Hf on Al's site next to S on N's site in wurtzite AlN (P63mc) (charge +1, spin 1/2, about Cs symmetry, nucleus: N with 4 Al at 1.96 to 1.98 Å and 1 Hf at 2.40 Å, 2.4 Å from the atom with the most spin) was studied in PBEsol on HSE06 geometries, where its isotropic ¹⁴N hyperfine coupling a equals -1.01 MHz, its axial ¹⁴N hyperfine coupling b (A∥ = a + 2b) equals 0.99 MHz, its quadrupole coupling eQVzz/h of ¹⁴N equals 0.46 MHz and its net spin on the atom (in its Voronoi cell) equals 0.032 electrons. A Ga atom (bonded to 4 O; 3.51 Å from the defect) at an O vacancy with one H 2.5 Å away (charge -1; as H on metal; the missing O was bonded to 4 In; the metals nearest to the vacant site are In at 1.9 Å, In at 2.0 Å, In at 2.5 Å, In at 2.7 Å and Ga at 3.6 Å) in low-density amorphous InGaZnO₄ (5.53 g/cm³) was studied in r2SCAN (remark: such values missed their lab check; a learned potential made the glass; metals trap two of the electrons, and in HSE06 such forms are almost never as stable as charge +1; includes a lasting rearrangement of the glass), where its quadrupole coupling C_Q of ⁷¹Ga equals -12.0 MHz and its field-gradient asymmetry η equals 0.59. Within a mean-field microkinetic model on rev-vdW-DF2 (worse than guessing on published processes), thermal ALD of HfSi on Si-terminated HfSi(210) (axes b < c < a) from HfCp2Cl2, then Si3H8 (doses: 10 Pa for 2 s then 100 Pa for 10 s, with 5 s purges) (remark: this model missed its lab check; the model has no sink for the precursor's carbon, so any that stays limits growth; no growth of HfSi, with solid C favoured; that may be false, as this functional puts deposition too far uphill) is found to have a net Hf growth per cycle (400 °C) of 0.00 atoms/nm² and a net Si growth per cycle (400 °C) of 0.00 atoms/nm². Within PBEsol on HSE06 geometries, a hafnium atom occupying a magnesium lattice site in MgO (charge 0, spin 1, about C2h symmetry, nucleus: O with 6 Mg at 2.07 to 2.11 Å, 4.74 Å from the atom with the most spin, mean of 4 alike) (remark: another electronic state than HSE06's; not a gapped ground state in this method) is found to have an isotropic ¹⁷O hyperfine coupling a of -11.3 MHz, an axial ¹⁷O hyperfine coupling b (A∥ = a + 2b) of -0.09 MHz, a quadrupole coupling eQVzz/h of ¹⁷O of 0.29 MHz and a net spin on the atom (in its Voronoi cell) of 0.005 electrons. Within rev-vdW-DF2, Rh(CH₂CHCH₂)(CO)₂* on Si-terminated RhSi(011) (MnP prototype, b < a < c) at a preadsorbed Rh coverage of 20.2 nm⁻² (in-plane cell area 1.58 nm²) (remark: an adsorbed state may be short-lived; it may split as it lands) is found to have a net Bader charge on the adsorbate of -0.69 e, a work function change on adsorption of -0.21 eV and a highest harmonic wavenumber of the adsorbate of 3121 cm-1. An O atom (bonded to 1 In and 2 Ga; 2.82 Å from the defect) at an O vacancy holding one H (charge -1; as H on metal; the missing O was bonded to 1 In and 3 Ga; nearest metals In at 1.5 Å, Ga at 1.7 Å, Ga at 2.1 Å, Ga at 2.7 Å and Ga at 3.0 Å) in amorphous ternary oxide containing indium and gallium in a mole ratio of 1 to 1 was studied in HSE06 on r²SCAN geometries (remark: such values missed their lab check; a learned potential made the glass; metals trap two of the electrons, and in HSE06 such forms are almost never as stable as charge +1; includes a lasting rearrangement of the glass), where its quadrupole coupling C_Q of ¹⁷O equals 6.46 MHz. Within HSE06, a •N=Si2 center near the interface of Si₂N₂O on Si(001) (4.7 Å into the amorphous Si2N2O from interface 2, total charge 0, reaction: N• + H2 → N-H + H) (remark: one path at one site in one model; the released atom ends up bonded, not free; r2SCAN's zero-point terms may not suit the hybrids; not checked against measurements) is found to have an energy of the transition state relative to the neutral dangling bond alone and H2 in the gas of 0.80 eV. Within harmonic transition-state theory on rev-vdW-DF2, the reaction Al(N(CH3)2)(Me-amd)* → Al(Me-amd)* + N(CH3)2* on Al-terminated Ni2Al3(10-11) (Me-amd: N,N'-dimethylacetamidinate) (remark: this method missed its lab check on barriers) is found to have a log10 of the forward rate constant in s⁻¹ (200 °C) of 5.6, a log10 of the forward rate constant in s⁻¹ (300 °C) of 6.7, a log10 of the forward rate constant in s⁻¹ (400 °C) of 7.5 and a log10 of the backward rate constant in s⁻¹ (300 °C, per site at unit coverages) of 5.6. Within r²SCAN on r²SCAN+rVV10 geometries, one HF molecule in silicon-rich hydrogenated amorphous silicon nitride (SiN:H) with 13% H (modelled as Si52N56H16) (remark: not checked against measurements; the glass is a bond-switching model; for the intact gas, which may also react with the glass) is found to have a solution energy at the lowest site (from the free gas, negative if bound, median over 5 cells) of -0.49 eV. Within r²SCAN ΔSCF on r²SCAN+rVV10 geometries, a C atom (in C16H40N4Ta, which has no bond to the surface; bonded to N and 3 C) of reacted Ta(NtBu)(NEt2)3 (turned into C16H40N4Ta (with H from the slab, with no bond to the surface)) on (0001) surface of β-Si₃N₄ with OH and NH coverages of 6.0 and 6.0 nm⁻² (adsorbed at a surface density of 0.67 × 10¹⁴ per cm²) (remark: not checked against measurements; the surface is metastable, as it has a lower form; other products may be lower) is found to have a core-level C 1s binding-energy shift (relative to C bonded to N and 3 C in gaseous Ta(NtBu)(NEt2)3) of 1.15 eV, an initial-state part of the C 1s shift (relative to C bonded to N and 3 C in gaseous Ta(NtBu)(NEt2)3) of 1.69 eV and a final-state (screening) part of the C 1s shift (relative to C bonded to N and 3 C in gaseous Ta(NtBu)(NEt2)3) of -0.54 eV. Within HSE06-D3(BJ) on r²SCAN+rVV10 geometries, one H atom on free-standing monolayer h-BN with a single B vacancy whose 3 rim atoms are replaced by O (where it lands) is found to have a net spin moment of 1 μB and a calculated gap between the filled and empty levels at Γ (in a periodic sheet of 71 atoms) of 5.54 eV. Within PBE0-D3(BJ)//ωB97X-D3(BJ), the gas-phase ligand exchange WBr5 + SiH2Cl2 → WHBr4 + SiHBrCl2 (remark: not checked against measurements; strong spin-orbit coupling is left out) is found to have an activation enthalpy at 298 K (from separated reactants, doublet path) of 39.6 kJ/mol.